Computed values

* YPt2Ga (space group P63/mmc): r2SCAN-L density of states within about 0.2 eV of the Fermi level 0.509 states/eV per atom
* hexagonal Sn2Ga3NiY3 (space group P-62m): r²SCAN density of states within about 0.2 eV of the Fermi level 0.461 states/eV per atom